When a (11-20)-oriented film of Sc2Al (ca. 7 Å thick, outermost scandium exchanged for magnesium) is calculated with PBE, the theoretical band gap is 0.00 eV.
When the (110) surface of B2 IrAl (Pm-3m) (4.2 Å film) is calculated with LDA, the work function is 5.24 eV.
When a (11-20) slab of trigonal HgTiN2 (P3m1) (3.4 Å thick film) is calculated with AM05, the theoretical smallest direct gap is 1.631 eV.
We ran LDA on rhombohedral ordered Ta0.5Nb0.5C (R-3m) and found that its volume is 10.8 Å³ per atom.
Experimentally, Ni (Fm-3m) has a mean surface energy of 2.28 J/m². When a (001) slab of fcc Ni (10.6 Å thick film) is calculated with LDA (remark: doubtful: it includes the strain energy of another functional's geometry), the surface energy is 3.06 J/m².
When rhombohedral Mg2Zn2TeSe3 (R3m) is calculated with PW91, the electron effective mass is 0.12 electron masses.
We ran PET-MAD-S 1.6 (machine-learned potential) on cubic AgPd3 (Pm-3m) and found that its elastic Debye temperature is 261.8 K.
We ran r2SCAN on a (10-11) slab of rhombohedral B6P (R-3m) (9.5 Å thick film) and found that its mean distance to the nearest neighbour is 1.753 Å, its distance between the film's outermost nuclei is 9.000 Å and its shortest distance between two atoms is 1.684 Å.
We ran SevenNet-l3i5 (machine-learned potential) on the neutral point defect V(Sn) in orthorhombic Sn2GeSiO8 (Cmmm) (vs. pure elements, 24 atoms/cell) and found that its formation energy is 9.57 eV.
As measured, In2O3 (Ia-3) has an electron affinity of 4.5 eV. When a (100) slab of Rh2O3(II)-type In2O3 (12.0 Å thick film) is calculated with PBE, the electron affinity is 4.92 eV.
We ran r2SCAN on N substituting for O in ceria (CeO2) (Fm-3m) (25% N) and found that its net spin moment of the cell is 1 μB and its largest spin moment on one atom is 0.294 μB.
When Al substituting for Sn in TiSn2S6 (C2/m) (1 in 6) is calculated with PET-OMAD-S+D3(BJ) (machine-learned potential), the substitution energy is -0.83 eV.
We ran PBEsol on GeSiCSn (P3m1) and found that its formation energy is 0.39 eV per atom.
We ran PBE+D3 on In4Al2P5Sb (Pm) and found that its volume is 25.4 Å³ per atom.
When a (0001)-oriented film of Mg3Au (ca. 8 Å thick, outermost magnesium exchanged for manganese) is calculated with r2SCAN, the work function is 3.67 eV.
We ran LDA on the neutral point defect Se(Mo) (site 2 of 3) in orthorhombic ordered W0.25Mo0.75Se2 (Pmm2) (24-site supercell) and found that its theoretical widest gap near the Fermi level is 0.326 eV and its theoretical gap between filled and empty levels is 0.000 eV.
When a (11-20) slab of rhombohedral HfNb2VC4 (R3m) (7.9 Å thick film) is calculated with PBE, the density of states within about 0.2 eV of the Fermi level is 0.420 states/eV per atom.
We ran vdW-DF-cx on Fe3CoNi4B4 (Amm2) (remark: doubtful: it includes the strain energy of another functional's geometry) and found that its formation energy is -0.32 eV per atom.
We ran optB88-vdW on GeSc2TiO6 (R3) and found that its volume is 12.1 Å³ per atom.
When the neutral point defect V(W) (next to 6 Se) in trigonal ordered WSe1.5Te0.5 (P3m1) (24-site supercell) is calculated with LDA, the theoretical gap between filled and empty levels is 0.000 eV.
We ran LDA on a neutral Al vacancy (site 1 of 4) in Al4P3As (R3m) (32-atom cell) and found that its theoretical gap between filled and empty levels is 0.000 eV.
When the (11-20) surface of InGa4Sb5 (R3m) (8.8 Å film) is calculated with PBEsol, the surface energy is 0.50 J/m².
In the lab, SiC (phase not stated) shows a mean surface energy of 2.8 J/m² (ceramic). When a (010) slab of monoclinic SiC (Cm) (4.3 Å thick film) is calculated with RPBE (remark: doubtful: it includes the strain energy of another functional's geometry), the surface energy is 0.79 J/m².
We ran SCAN on the neutral point defect Cu(i) in hexagonal LiMnF3 (P6322) (30-site supercell) (remark: not the ground state) and found that its net spin moment of the cell is 29 μB and its largest spin moment on one atom is 4.640 μB.